Compound & Space group & System & Functional & Remark & Result \\
\hline
CsCuHgSiS4 & I212121 & - & HSE & - & E$_{form}$ -0.8 eV atom⁻¹ \\
F$_{48}$N$_{8}$O$_{15}$P$_{8}$Pd & Pm, No. 6 & - & HSE06+D3 & - & volume per atom 13 Å³/atom \\
O$_{3}$TiZr$_{2}$ & P-62m, No. 189 & - & r²SCAN & - & E$_{form}$ -2.8 eV atom⁻¹ \\
AgCuAl2Te4 & I-4 & - & HSE06+D3 & - & calculated minimum direct band gap 2.33 eV; calculated E$_{g}$ (with SOC) 2.12 eV; mass density 5.51 g/cm3; E$_{compound}$ − E$_{competing}$ phases 6 meV per atom \\
B2 ScAl & Pm-3m & - & r²SCAN, from the Fermi surface & - & mean free-carrier plasma frequency ω$_{pl}$ 3.67 eV \\
tetragonal triiron boride (100) & I-4, No. 82 & - & r²SCAN & - & surface formation energy 2.6 J/m2 \\
AlBeCoO$_{4}$ & Pnma, No. 62 & - & r²SCAN & - & modulus of rigidity 157 GPa; elastic modulus (E) 388 GPa \\
Lu$_{2}$Mn$_{3}$O$_{6}$ & P-1, No. 2 & - & r²SCAN & - & E$_{form}$ -2.7 eV atom⁻¹ \\
NbS (niobium monosulfide) & P-6m2, No. 187 & face: (0 0 1) & r²SCAN & with most of the surface rearranged & average surface energy γ$_{avg}$ of the Wulff particle 1.07 J/m2; Wulff area fraction of the main facet family 64 %; Wulff shape flatness 1; particle elongation (Gibbs–Wulff construction) 1.11; sphericity (Wulff construction) 0.96; formation energy E$_{f}$ of 5 nm NPs -0.938 eV atom⁻¹ \\
Be$_{4}$Cu$_{3}$Rh & P4/mmm, No. 123 & - & r²SCAN & - & E$_{form}$ -0.3 eV atom⁻¹ \\
NiSnGe2As4 & I-42m & (111) surface, no spin & r²SCAN+rVV10 & - & surface formation energy 0.8 J/m2 \\
Ba$_{2}$CdF$_{2}$Li$_{2}$Te$_{3}$ & Imm2, No. 44 & - & r²SCAN & - & E$_{form}$ -2.2 eV atom⁻¹ \\